When Sn2GeSi5 (Cm) (+1% uniaxial strain along [100]) is calculated with MACE-MPA-0 (machine-learned potential), the strain energy E_s is 0.658 meV atom⁻¹ and the uniaxial stress (tension positive) is 0.875 GPa.